Q: What does DFT-r2SCAN give for CaLiN [P4$_2$/mmc]?
A: The calculated density is 2.189 g/cm^3, the mean nearest-neighbour (NN) spacing is 2.094 Å, the lattice parameter a is 3.796 Å, the c is 6.424 Å and the ⟨d⟩ from the Ca site to its 4 NNs is 2.486 Å.

Q: What does r²SCAN+D3(BJ) give for Pt$_2$SnS$_2$Te$_2$Se$_2$ [Cm]?
A: The calculated density is 7.636 g/cm^3, the mean nearest-neighbour (NN) spacing is 2.511 Å, the lattice parameter a is 13.23 Å, the lattice constant b is 3.811 Å, the c is 8.682 Å and the angle between the a and c axes of the conventional cell is 101.7 °.

Q: What does DFT-HSE06 give for Li$_2$Ca$_2$SbBi [P$\bar{6}$m2]?
A: The calculated density is 4.624 g/cm^3, the mean nearest-neighbour (NN) spacing is 2.940 Å, the lattice parameter a is 4.734 Å, the c is 7.861 Å and the ⟨d⟩ from the Ca site to its 12 NNs is 3.366 Å.

Q: What does DFT-r2SCAN give for ordered Cs$_{0.4}$Na$_{0.6}$H [C2/m]?
A: The calculated density is 2.740 g/cm^3, the mean nearest-neighbour (NN) spacing is 2.481 Å, the lattice parameter a is 13.33 Å, the lattice constant b is 3.958 Å, the c is 9.390 Å and the angle between the a and c axes of the conventional cell is 123.8 °.

Q: What does DFT-r2SCAN give for GaNiPdHf [F$\bar{4}$3m]?
A: The calculated density is 11.42 g/cm^3, the mean nearest-neighbour (NN) spacing is 2.692 Å, the lattice parameter a is 6.218 Å and the ⟨d⟩ from the Ni site to its 8 NNs is 2.692 Å.

Task: estimate the DFT-r2SCAN result for Ag$_4$ScMg [F$\bar{4}$3m].
Answer: calculated density 7.207 g/cm^3, mean nearest-neighbour (NN) spacing 2.888 Å, lattice parameter a 7.728 Å and average distance from Ag to its 6 nearest neighbors 2.732 Å

Task: estimate the DFT-r2SCAN result for PbZnCu$_2$O$_4$ [C2/m].
Answer: calculated density 7.224 g/cm^3, mean nearest-neighbour (NN) spacing 1.893 Å, lattice parameter a 11.71 Å, lattice constant b 3.311 Å, c 5.556 Å and angle between the a and c axes of the conventional cell 98.45 °

Task: estimate the DFT-HSE06 result for Ge$_3$Se$_4$O$_2$ [P1].
Answer: calculated density 4.446 g/cm^3, mean nearest-neighbour (NN) spacing 2.035 Å, lattice parameter a 5.963 Å, lattice constant b 6.032 Å, c 6.769 Å and average distance from O to its 2 nearest neighbors 1.773 Å

Q: What does r²SCAN+D3(BJ) give for Ga4SSe3Te2 [R3m]?
A: The calculated density is 5.809 g/cm^3, the mean nearest-neighbour (NN) spacing is 2.576 Å, the lattice parameter a is 3.737 Å, the c is 56.95 Å and the d$_{avg}$ (Ga site to first-shell neighbours) is 2.597 Å.

Q: What does DFT-r2SCAN give for rhombohedral YBaTe2 [R-3m, #166]?
A: The calculated density is 5.658 g/cm^3, the mean nearest-neighbour (NN) spacing is 3.211 Å, the lattice parameter a is 4.572 Å, the c is 23.42 Å and the ⟨d⟩ from the Y site to its 6 NNs is 3.132 Å.

Q: What does DFT-r2SCAN give for NiCoGeSi [Pmc2$_1$]?
A: The calculated density is 7.311 g/cm^3, the mean nearest-neighbour (NN) spacing is 2.284 Å, the lattice parameter a is 3.309 Å, the lattice constant b is 5.796 Å, the c is 5.172 Å and the ⟨d⟩ from the Co site to its 10 NNs is 2.497 Å.

Q: What does rVV10 give for titanium triselenide (TiSe$_3$) [Cmcm]?
A: The calculated density is 5.220 g/cm^3, the mean nearest-neighbour (NN) spacing is 2.511 Å, the lattice parameter a is 5.401 Å, the lattice constant b is 18.70 Å, the c is 3.588 Å and the d$_{avg}$ (Se site to first-shell neighbours) is 2.634 Å.